## CoIrAl$_2$O$_8$ (space group Immm)
PBEsol results
near-Fermi-level density of states (DOS, window half-width ≈ 0.4 eV): 0.433 states/eV per atom
spin polarization around the Fermi energy: -21.96 %
highest spin magnetic moment among all atomic sites: 0.509 μB

## HfWSi (space group Pnma), As substituting for Si, 1 in 8
AM05 results
remark: doubtful: it includes the strain energy of another functional's geometry
energy of substitution: 0.70 eV

## Sr$_3$CaAg$_8$ (space group C2)
PET-OMAD-S (machine-learned potential) results
K$_0$: 49 GPa

## RuNi$_3$Si$_8$ (space group Fmmm), substitutional arsenic impurity at the silicon site, 1 in 16
HSE06 results
remark: doubtful: it includes the strain energy of another functional's geometry
energy of substitution: 0.77 eV

## YIrGe (space group Pnma), neutral germanium vacancy, 24-atom cell, from the pure elements
BEEF-vdW results
remark: doubtful: it includes the strain energy of another functional's geometry
ΔE$_f$: 2.61 eV

## V3Ni (space group Pm-3n), Bi substituting for V, 1 in 24
HSE06 results
near-Fermi-level density of states (DOS, window half-width ≈ 0.4 eV): 0.790 states/eV per atom

## Co2PtNi3Al6, (100) film, about 12 Å thick ({102} on the underlying tetragonal axes), with Ru for the outermost Co
HSE12 results
remark: doubtful
work function φ: 4.78 eV

## Ba$_8$CuGa$_2$ (space group C2/m)
PET-OMat-S (machine-learned potential) results
average volume per atom: 43.5 Å^3/atom

## HfSnO$_4$ (space group Cmmm)
r²SCAN results
a-axis lattice constant: 6.773 Å
b lattice parameter: 6.834 Å
unit cell dimension c: 3.202 Å

## NaLiO2 (space group P-6m2)
optB88-vdW results
average volume per atom: 11.0 Å^3/atom

## MgVRuCo (space group F$\bar{4}$3m), neutral magnesium vacancy, 32-atom cell
PBEsol results
near-Fermi-level density of states (DOS, window half-width ≈ 0.4 eV): 0.591 states/eV per atom

## Fe5Co6Al, (001) film, about 12 Å thick ({110} on the underlying cubic axes), with Cu for the outermost Co
PBEsol results
near-Fermi-level density of states (DOS, window half-width ≈ 0.2 eV): 0.837 states/eV per atom
spin polarization around the Fermi energy: -58.25 %
highest spin magnetic moment among all atomic sites: 2.747 μB